DFT results

the Si/amorphous Ti₀.₅₀Si₀.₅₀ interface (sample 26) with As in place of Si at site 2 of layer 2 (neighboring atoms: 1 Ti and 4 Si) was studied in a tunnelling model on r²SCAN (VASP, relaxed), where its base-10 logarithm of the contact resistivity in Ω·cm² equals -9.39.